Calculated properties

1. low-density a-InGaZnO₄ model with ρ = 5.53 g·cm⁻³, O atom (bonded to 2 Ga and 1 Zn at 1.83 to 1.97 Å), quenched, defect-free, sample ID 2: r2SCAN with semicore states (remark: such values missed their lab check; a learned potential made the glass) quadrupole coupling C_Q of ¹⁷O 5.61 MHz
2. amorphous In-Ga-Zn oxide (In:Ga:Zn = 1:2:1), Ga atom (bonded to 5 O; to 4 O without the defect; 2.59 Å from the defect) at interstitial H (charge -1; as a hydroxyl; nearest metals Ga at 2.3 Å, In at 2.4 Å, Ga at 2.6 Å, Zn at 2.6 Å and In at 2.6 Å): r²SCAN (remark: such values missed their lab check; a learned potential made the glass; metals trap two of the electrons, and in HSE06 such forms are almost never as stable as charge +1; includes a lasting rearrangement of the glass) quadrupole coupling C_Q of ⁷¹Ga 11.6 MHz, field-gradient asymmetry η 0.22
3. fluorinated α-phase Al₂O₃(0001) with 15.3 F per square nanometre, ligand transfer F* + BCl3 → Cl* + BFCl2, which hands Cl to a top Al atom (originally bonded to 3 O and 3 F; already with 2 Cl in place of as many F), 1.37 nm² supercell: RPBE//r2SCAN+rVV10 (remark: not checked against measurements; a surface atom is also pulled from its site; the product has a lower form) reaction energy (from the separated reactants to the separated products) -0.16 eV, desorption energy of the gaseous product -0.19 eV
4. Si(110) covered by a monolayer of hydrogen (one atom bound to each uppermost Si), reaction Si-H* + SiH3Cl → Si-SiH3* + HCl, surface cell area 1.25 nm²: ωB97M-V//r2SCAN+rVV10 (remark: r2SCAN+rVV10 missed its lab check on barriers) activation barrier (from the adsorbed state) 2.54 eV, transition-state energy (relative to the separated reactants) 2.27 eV
5. MoSi2 [I4/mmm], C11b structure, in compression along [001], other stresses relaxed: RPBE true compressive stress (at 12% compressive strain) 83.5 GPa, true compressive stress (at 14% compressive strain) 100.7 GPa, true compressive stress (at 16% compressive strain) 118.0 GPa
6. amorphous InGaZnO_x (In/Ga/Zn molar ratio 3/1/2), O atom (neighbours Zn at 1.97 Å (which has 4 O), Zn at 2.02 Å (4 O), In at 2.08 Å (5 O), Zn at 2.10 Å (5 O); 2.47 Å from the defect) at an O vacancy (charge +2; the missing O was bonded to 2 In and 2 Zn; nearest metals Zn at 2.1 Å, In at 2.4 Å, In at 2.5 Å, Zn at 2.5 Å and In at 3.2 Å), broadened by 1 eV, energy scale aligned to the experimental peak of ZnO: r2SCAN with half a core hole (remark: such values missed their lab check; a learned potential made the glass) onset of the O K-edge absorption (where the cross-section reaches 0.25 Mb) 531.27 eV, centroid of the O K-edge absorption (over 528 to 548 eV) 538.84 eV, peak energy of the O K-edge absorption (1st of 5 peaks) 533.8 eV, peak energy of the O K-edge absorption (2nd of 5 peaks) 535.7 eV, peak energy of the O K-edge absorption (3rd of 5 peaks) 537.9 eV, peak energy of the O K-edge absorption (4th of 5 peaks) 541.2 eV
7. a free-standing (001) film of 6 cation layers cut from polar orthorhombic (Pca21) HfO2, polar axis c, with 1 × (O replaced by N on the positive face and O replaced by F on the negative face) per 26 Å² cell: r2SCAN+rVV10 (remark: not checked against measurements) surface stress along the cell's 5.01 Å edge (positive if tensile) 0.10 N/m, surface stress perpendicular to the cell's 5.01 Å edge (positive if tensile) -1.87 N/m, magnitude of the shear surface stress along the cell's 5.01 Å edge 0.87 N/m
8. CCCC_ad → 2 C2_ad on Mo(110): harmonic transition-state theory on r2SCAN+rVV10//rev-vdW-DF2 (remark: the same calculation in rev-vdW-DF2 missed its lab check on barriers) log10 of the forward rate constant in s⁻¹ (200 °C) 6.8, log10 of the forward rate constant in s⁻¹ (300 °C) 7.9, log10 of the forward rate constant in s⁻¹ (400 °C) 8.7, log10 of the backward rate constant in s⁻¹ (300 °C, per site at unit coverages) -1.0
9. a-Si₃N₄ with 4.3 NH₂/nm² and 4.3 NH/nm², reaction N-H* + Ru(tmm)(CO)3 → N-Ru(CO)3(tmm·H)* (Ru(tmm)(CO)3 = tricarbonyl(trimethylenemethane)ruthenium) at a full inhibitor layer of benzoic acid (bound by PhCOOH + NH2* → C7H5O2* + NH3; 4.3 per nm²), less one molecule per cell,, surface cell area 1.16 nm²: HSE06-D3(BJ)//r2SCAN+rVV10 (remark: not checked against measurements; its edge-sharing tetrahedra may be unusually reactive; one patch of a glass that a learned potential made; the slab has a lower form) reaction energy (from the separated reactants to the adsorbed products) 1.92 eV
10. amorphous SiO₂ surface of 4.1 OH/nm² carrying the O-MoO₂Br* product of the MoO₂Br₂ step O-H* + MoO₂Br₂ → O-MoO₂Br* + HBr, H2 adsorbed, 1.45 nm² supercell, gas pressure 10 Pa: transition-state theory on rev-vdW-DF2//r2SCAN+rVV10 (remark: not checked against measurements; one patch of a glass that a learned potential made; the slab has a lower form) log10 of the equilibrium fractional coverage by the intact molecule, ignoring reactions (250 °C) -7.3
11. rutile cell of 16 TiO₂ formula units with substitution of 1 Al for Ti and 1 Cl for O, energetically most favorable arrangement found, stress-free monoclinic cell (Cm), referred to ideal rutile axes with a ≤ b: r2SCAN+rVV10 (remark: not checked against measurements; the rutile cell can't hold a distortion that may lower it) lattice constant a 4.620 Å, lattice constant b 4.620 Å, lattice constant c 2.954 Å, volume per formula unit 31.52 Å³, largest deviation of a cell angle from 90° 1.7 degrees
12. bare W(110) slab, AlCl3 adsorbed on a full inhibitor layer of aniline (bound by aniline → C6H6N* + ½ H2; 2.0 per nm²), surface cell area 1.48 nm²: rev-vdW-DF2//r2SCAN+rVV10 (remark: not checked against measurements) molecular adsorption energy (negative if bound) -2.51 eV
13. the reaction Ir(CH2CHCH2)(CO)3* + H* → Ir(CO)3* + CH3CHCH2* on Ir(111): r2SCAN+rVV10//rev-vdW-DF2 (remark: the same calculation in rev-vdW-DF2 missed its lab check; a bond is so stretched that an adsorbate may be little more than its pieces; a ligand is bound by another atom than usual; the saddle is only one stage's, and another may be higher; a lower path, on which other bonds change too, may exist; the barrier may be far too high, as the path may not begin at the reactant's lowest pose; DFT didn't follow the whole path) activation barrier from the separately adsorbed reactants 2.02 eV
14. Si-terminated PtSi(011) slab (axes b < a < c) carrying adsorbed CH₃CHCH: r2SCAN+rVV10//rev-vdW-DF2 (remark: the same calculation in rev-vdW-DF2 missed its lab check) formation energy (against CH4(g) and H2(g)) 2.15 eV
15. Cl on O's site in amorphous In-Zn oxide (In:Zn = 1:1), at an O site originally bonded to Zn at 1.96 Å, In at 2.09 Å, In at 2.14 Å, Zn at 2.22 Å, Fermi level at the conduction band minimum, against ½Cl2 and ½O2: r²SCAN (remark: a learned potential made the glass; not checked against measurements; one site in one model) formation energy (charge +1) 0.61 eV
16. V_O+NH near the interface of amorphous SiO₂ on amorphous InGaZnO₄, 1.2 angstroms inside the InGaZnO₄ (amorphous) from interface 2: HSE (remark: one site in one model; the passivant doesn't stay bonded at the defect; this method missed its lab check) transition level above valence band of amorphous InGaZnO4 (+2/0) 1.07 eV
17. RuCl₂(CO) on Ru(0001) with 5.9 preadsorbed Cl atoms per nm², supercell area of 1.02 nm²: RPBE//rev-vdW-DF2 (remark: the same calculation in rev-vdW-DF2 missed its lab check on clean surfaces; an adsorbed state may be short-lived) formation energy (against Ru(s), CH4(g), H2O(g), HCl(g) and H2(g)) 2.64 eV, change in adsorption energy from the clean surface (positive if weaker) 1.77 eV
18. an interstitial H2 molecule in amorphous In-Ga-Zn oxide (In:Ga:Zn = 2:1:1), Fermi level at the conduction band minimum, against H2 gas: HISS (remark: a learned potential made the glass; not checked against measurements) standard deviation over sites beside voids of the formation energy (charge 0, where H2 stays whole) 0.15 eV
19. Al(CH₃) overlayer on Pt(111), supercell area of 1.29 nm²: r2SCAN+rVV10//rev-vdW-DF2 (remark: not checked against measurements) mean formation energy per adsorbate (9.3 per nm², against Al(s), CH4(g) and H2(g)) -1.66 eV, mean formation energy per adsorbate (10.1 per nm², against Al(s), CH4(g) and H2(g)) -1.51 eV
20. In₂O₃ in the amorphous state, O atom (neighbours In at 2.23 Å (which has 6 O), In at 2.24 Å (6 O), In at 2.25 Å (6 O)), defect-free quenched configuration #4, spectral broadening 1 eV, measured ZnO peak used as the energy calibration standard: r2SCAN with half a core hole (remark: such values missed their lab check; a learned potential made the glass) onset of the O K-edge absorption (where the cross-section reaches 0.25 Mb) 530.72 eV, centroid of the O K-edge absorption (over 528 to 548 eV) 537.58 eV, peak energy of the O K-edge absorption (1st of 3 peaks) 532.5 eV, peak energy of the O K-edge absorption (2nd of 3 peaks) 538.3 eV, peak energy of the O K-edge absorption (3rd of 3 peaks) 544.2 eV
21. antimony substituting for a single silicon atom 3.1 Å beneath the nickel-terminated (100) surface of delta-Ni₂Si, lattice parameters b < a < c: r2SCAN+rVV10 on rescaled rev-vdW-DF2 geometries (remark: the same calculation in rev-vdW-DF2 missed its lab check on pure metals) segregation energy (from the like site 3.5 Å deep, negative if this site is favored) -0.01 eV
22. isolated neutral Ar–Zr atom pair, lowest-energy state found, zero impact parameter, as a function of c.m. collision energy: scalar-relativistic r2SCAN (remark: not checked against measurements) distance of closest approach (at 300 eV) 0.808 Å, distance of closest approach (at 1000 eV) 0.550 Å, distance of closest approach (at 3000 eV) 0.3761 Å
23. gas-phase reaction BHI2 → BI2 + H: PBE0-D3(BJ) B-H distance to the leaving ligand in the reactant 1.185 Å, total Wiberg-Mayer bond order to the leaving ligand 0.96, relaxed force constant of the bond that breaks 395 N/m, Bader charge on the leaving ligand in the reactant -0.60 e, electronic dissociation energy to unrelaxed fragments 428 kJ/mol
24. O vacancy near where Al₂O₃ meets the (0001) face of 4H-SiC, a-Al₂O₃/4H-SiC(000-1) C-face, interface 2, 5.3 Å into the a-Al₂O₃, site bonded to 3 Al: r²SCAN (remark: one site in one model; a metastable level in HSE06; a lower structure may be missing; the same calculation in HSE06 missed its lab check) transition level above valence band of 4H-SiC (+2/+1) 2.17 eV
25. acetic acid adsorbed on bare rutile SnO2(110), coverage 0.78 per nm², intact: ωB97M-V//r2SCAN+rVV10 (remark: depends on the slab's thickness; at best metastable, as a reacted form is lower in r2SCAN+rVV10) adsorption energy (negative if bound) -1.63 eV
26. gas-phase dissociation CoCp(CNMe) → Co(CNMe) + Cp, CNMe: methyl isocyanide: ωB97M-V//ωB97X-D3(BJ) (remark: not checked against measurements; spin-contaminated) bond dissociation energy at 0 K 3.81 eV
27. bare Cu(100) slab, inhibitor layer of aniline (bound by aniline → C6H6N* + ½ H2), 1.0 molecules per nm² in a 1.01 nm² surface cell: r2SCAN+rVV10 work function 3.72 eV
28. isolated neutral Mg–V atom pair, most stable electronic state found within the spin-unrestricted approach: scalar-relativistic r2SCAN expectation value of S² (0.45 Å apart) 0.76, expectation value of S² (0.5 Å apart) 0.76, expectation value of S² (0.6 Å apart) 0.76, expectation value of S² (0.7 Å apart) 0.76, expectation value of S² (0.8 Å apart) 0.76, expectation value of S² (0.9 Å apart) 3.80
29. the reaction W(N(CH3)2)2* + H* → W(N(CH3)2)* + HN(CH3)2* on Si-terminated tetragonal WSi2(112): optB88-vdW//rev-vdW-DF2 (remark: the same calculation in rev-vdW-DF2 missed its lab check; only an estimate, as no saddle converged) activation barrier from the separately adsorbed reactants 1.49 eV
30. beta-Ga2O3 [C2/m], C on O's site next to interstitial H, charge +1, at a 3-fold site of O, C1 symmetry, local vibrational mode: the highest of 4, mainly a stretch of O-H: RPBE at r2SCAN's lattice (remark: rough, as the stretch pulls hard on its neighbours) harmonic wavenumber (80-site cell, one k-point) 2259 cm-1
31. bare anatase TiO₂(101) slab, ordered monolayer of the carboxylic acid C13H10O2 (R-COOH → RCOO* + H*, R = biphenyl-4-yl, H* on a surface anion), Γ = 5.17 molecules nm⁻², 2/cell: BEEF-vdW on rev-vdW-DF2 geometries (remark: this kind of calculation missed its lab check; such changes were mostly too negative; protons moved, so the layer isn't quite the equation's product) change in work function on coating (the step in the vacuum level, with no band bending) -2.16 eV
32. H2O adsorbed on bare zinc-blende ZnS(110), molecular adsorption, coverage 0.82 nm⁻²: r2SCAN+rVV10 deformation energy of the surface 0.20 eV, deformation energy of the adsorbate 0.01 eV, interaction energy of the deformed adsorbate and surface -1.19 eV, nonlocal dispersion term of the adsorption energy -0.11 eV, zero-point energy change on adsorption 0.10 eV, highest harmonic wavenumber of the adsorbate 3622 cm-1